According to PBEsol ΔSCF on r2SCAN+rVV10 geometries, a surface Al atom (bonded to 3 O, and to N of the adsorbate; 0.3 Å above the adsorbate-free surface's top heavy atom) beside intact adsorbed SiH2(NEt2)2 on clean α-Al2O3(0001) surface (0.73 nm⁻² coverage) (remark: its lab check passed, but had no case like this; partly dissociated, with a bond stretched by over 18%) has an Al 2p3/2 relative binding energy (substrate line set to zero) of -0.76 eV.

According to HSE06 on r2SCAN+rVV10 geometries, Y-substituted wurtzite Al0.67Sc0.33N (8.33% cation-site substitution) ((0001) film, -2% biaxial strain, one Al28Sc16Y4N48 SQS, lowest-barrier unconstrained switching path found, 48 f.u.) (remark: not checked against measurements) has a switching barrier Eb of 67.4 meV per formula unit.

According to r2SCAN molecular dynamics, a PKA on the Si sublattice of Si3N4 (182-atom β-Si3N4-type supercell at 0 K, struck atom bound to 4 N atoms, momentum transferred in the [-0.23 -0.31 0.54 1] direction, 41° off the direction of a bonded atom, along a line passing 0.8 Å from the N atom 3.8 Å further on) (remark: not checked against measurements) has a minimum recoil energy to leave any persistent lattice defect of 53.8 eV and a displacement threshold Td for generating any Frenkel pair of 53.8 eV.

According to CCSD(T)//ωB97X-D3(BJ), the gas-phase EI fragmentation pathway GeClBr3 + e⁻ → GeBr3 + Cl⁺ + 2e⁻ (remark: not checked against measurements) has a 0 K thermochemical threshold energy of 16.59 eV.